Computed values

tin magnesium oxide SnMgO$_{2}$ (space group No. 99) by vdW-DF => m$_{e}$* 0.36 m0